Within DFT (LDA), the (001) surface of WMo (space group P2₁/m) (film thickness 15.6 Å) is found to have a density of states within about 0.2 eV of the Fermi energy of 0.644 states/eV per atom.

The (110) surface of zinc-blende gallium nitride (space group F4̄3m) (film thickness 7.9 Å) was studied in DFT-PBEsol, where its ionization energy equals 5.79 eV. Experimentally, GaN (P63mc) has an ionisation energy of 7.5 eV (p-type; sum of electron affinity and band gap).

Within DFT-PBE, substitutional selenium on the chlorine site (next to 2 K and 4 Na) in NaKCl₂ (space group P4/mmm) (1 in every 16 substituted) is found to have a computed largest Eg near the Fermi energy of 3.120 eV and a computed highest occupied to lowest unoccupied eigenvalue gap of 0.426 eV.

Substitutional arsenic on the selenium site (site 3 of 3) in InGa₃Se₃S (space group P3m1) (1 in every 12 substituted) was studied in PBE+D3(BJ) (remark: doubtful: the moment doesn't fit the electron count, so bands are partly filled on this k-mesh), where its net spin magnetization integrated over the cell equals 0.556 μB and its maximum spin magnetic moment on a single atom equals 0.054 μB.

A neutral interstitial copper atom in 1T-titanium disulfide (cell size N_atoms = 27) was studied in r²SCAN+D3(BJ), where its maximum displacement of a host atom from its unrelaxed position equals 0.115 angstrom.

YRu2P2 (space group I4/mmm) was studied in MACE-MPA-0 (machine-learned potential), where its volume per atom equals 15.9 Å³ per atom.

Within optB88-vdW, the (101̄0) surface of PtNiTe₂ (space group P3̄m1) (film thickness 14.5 Å) is found to have a density of states within about 0.2 eV of the Fermi energy of 0.669 states/eV per atom.

Within vdW-DF2, Te substituting for Br in Na4PBr (space group R-3m) (1 in 4) (remark: doubtful: the moment doesn't fit the electron count, so bands are partly filled on this k-mesh) is found to have a net spin magnetization integrated over the cell of 0.778 μB and a maximum spin magnetic moment on a single atom of 0.198 μB.

Substitutional gold on the palladium site (site 1 of 4) in BaPd₂SbBi (space group Pmm2) (25% Au-doped) was studied in DFT-PBEsol, where its density of states within about 0.4 eV of the Fermi energy equals 0.464 states/eV per atom.

Mg substituting for Na in NaH (space group Fm-3m) (1 in 16) was studied in DFT (LDA), where its computed largest Eg near the Fermi energy equals 2.797 eV and its computed highest occupied to lowest unoccupied eigenvalue gap equals 0.000 eV.

Within DFT-PBEsol, the (112̄0) surface of HfWN₂ (space group P6̄m2) (film thickness 8.9 Å) is found to have a computed energy gap of 0.00 eV.

CsRb₃Br₂I₂ (space group I4mm) was studied in PET-OMat-S (machine-learned potential), where its incompressibility equals 12 GPa.